DFT results

## tetragonal Ni5S4 in I-42m
DFT (r2SCAN) results
Curie temperature: 69 K
mean field temperature: 120 K
Curie Weiss temperature: 120 K
magnon bandwidth: 229 meV